Calculated properties

Within r²SCAN, amorphous GeO2 with one added La atom (for q = +3, averaged over cells with only the lowest-energy site of each counted) (remark: this method missed its lab check; a learned potential made the glass) is found to have a d_NN of La of 2.43 Å.

borosilicate glass with 4 B per 15 Si and one extra La atom (for q = +2, averaged over cells with only the lowest-energy site of each counted) was studied in r²SCAN (remark: this method missed its lab check; the glass is a bond-switching model), where its d_NN of La equals 2.71 Å.